Simulation summary

Compound & Method & Remark & Cahill-Watson-Pohl minimum thermal conductivity at T = 300 K [W m⁻¹ K⁻¹] & Cahill minimum lattice thermal conductivity κ_min at high temperature [W m⁻¹ K⁻¹] & vL [km s⁻¹] & Transverse sound velocity vt [km s⁻¹] \\
\hline
amorphous lanthanum yttrium aluminum oxynitride (La0.54Y0.24Al0.22O0.766N0.49) & r2SCAN+rVV10 & a learned potential made the glass & 0.78 & 0.86 & 4.94 & 2.49 \\